| Formula | System | experiment | Method | Remark | Calculated energy gap [eV] |
|---|---|---|---|---|---|
| GaSb-I | ε_biax = +2.4% in the (111) plane, all other strains zero | unstrained GaSb (zincblende, F-43m): band gap = 0.67 eV (300 K) | sX-LDA | doubtful: the gap is so narrow that the bands may be crossed or inverted | 0.06 |